Calculated properties

transition-state theory on ωB97M-V//r2SCAN+rVV10 run on methylated amorphous SiO2 with 2.8 Si-CH3/nm² and 1.4 OH/nm² (model of SiOCH), reaction O-[C4H12NSi]* + Ru(EtCp)(dmpd) → O-Ru(EtCp)* + [C4H12NSi]dmpd (Ru(EtCp)(dmpd) = (2,4-dimethylpentadienyl)(ethylcyclopentadienyl)ruthenium) at a full inhibitor layer of bis(dimethylamino)dimethylsilane (bound by SiMe2(NMe2)2 + H* → SiC4H12N* + C2H7N; 0.7 per nm²), 1.45 nm² cell, gas at 10 Pa (remark: not checked against measurements; a higher saddle may lie on the way; one patch of a glass that a learned potential made; the slab may have a lower form; with estimated vibrations) finished: log10 of the net rate per site in s⁻¹, ignoring competing reactions (150 °C) = -32.8, log10 of the net rate per site in s⁻¹, ignoring competing reactions (250 °C) = -26.8, log10 of the net rate per site in s⁻¹, ignoring competing reactions (350 °C) = -22.7